Calculated properties

HSE06 with spin-orbit coupling predicts that PtS2 in P21/c has a ΔE_g (smallest vertical gap minus band gap, HSE06 with SOC) of 0.10 eV and a HSE06 band gap reduction due to spin-orbit coupling of 0.02 eV.

r²SCAN+rVV10 gives PbB2O3F2 in Pc a volume of 10.1 A^3/atom.

DFT (PBE) predicts that Co4Cr2GeSi in P4/mmm, #123 has a volume of 11.5 A^3/atom.

r²SCAN+rVV10 gives GdK2F5 in I4mm, #107 an E_f of -3.47 eV per atom.

hybrid DFT (HSE06) gives Sr5Cu2F12 in C222 a calculated band gap of 2.92 eV.

DFT (PBE) predicts that LiFePd6 in Fm-3m has a net magnetization of 0.54 μB per atom.

r²SCAN+rVV10 gives SrLi2GeTe4 in I-42m, #121 a volume of 30.1 A^3/atom.

hybrid DFT (HSE06) gives CsLaZnTe3 in Cmcm a calculated smallest valence-to-conduction band separation at the same k-point of 2.32 eV. In experiments on it, the band gap is 2.12 eV (orthorhombic, approximate).